Computed values

Within revPBE+D3(BJ), the Mg-Al-Sn compound Mg6AlSn [P-6m2, #187] (remark: doubtful) is found to have an energy of mixing from Mg3Sn and Mg3Al in the P63/mmc structure of 2.843 meV/atom.